Calculated properties

P at the Σ9 (114)[1-10] symmetric tilt boundary in face-centred cubic Cu (solute coverage of 0.92 nm⁻²) was studied in DFT (r2SCAN) (remark: this method missed its lab check; a lower structure may exist), where its ΔE$_{seg}$ of the lowest-energy segregation site vs. the most stable bulk Cu site (negative = favourable) equals -0.38 eV.